Simulation summary

Q: What does MS-PBEl give for CS$_{2}$ (space group Pna2$_{1}$, #33) (1.5 GPa) (remark: doubtful: it includes the strain energy of another functional's geometry)?
A: The enthalpy relative to the Pnma structure is 1.37 meV/atom.